Within MACE-MPA-0 (machine-learned potential), In4As2NP [Cm] (+2% uniaxial strain along [001]) is found to have a volume of 24.9 Å³/atom.